[LDA] PdRuTi6 in Pm-3, no. 200: E_f = -0.34 eV/atom
[r²SCAN] GaAl2S3 in C2/m, no. 12 (remark: doubtful: it includes the strain energy of another functional's geometry): E_f = -0.93 eV/atom
[LDA] KSbI4 in C2/m, no. 12 (remark: doubtful: it includes the strain energy of another functional's geometry): E_f = -1.02 eV/atom
[LAK] ordered Ga0.6Al0.4P0.8As0.2 in R3m, no. 160 (remark: doubtful: it includes the strain energy of another functional's geometry): E_f = -0.62 eV/atom
[r2SCAN+rVV10] CuAg in R-3m, no. 166 (remark: doubtful: it includes the strain energy of another functional's geometry): E_f = 0.14 eV/atom
[SCAN] PbRb2Br4 in C2/m, no. 12 (remark: doubtful: it includes the strain energy of another functional's geometry): E_f = -1.69 eV/atom
[MACE-MPA-0 (machine-learned potential)] CuCd4O5 in I4/m, no. 87: E_f = -0.99 eV/atom
[r2SCAN+rVV10] ZrSn2PtS8 in P3m1: E_f = -0.88 eV/atom
[GGA-PBEsol] Co2YbO4 in P2/m, no. 10: E_f = -1.65 eV/atom
[LAK] CdMg4O5 in I4/mmm (remark: doubtful: it includes the strain energy of another functional's geometry): E_f = -2.58 eV/atom
[LDA] AlPdTi in P6_3/mmc, no. 194: E_f = -0.74 eV/atom
[SevenNet-l3i5 (machine-learned potential)] Ba2SbBr in R-3m, no. 166: E_f = -1.58 eV/atom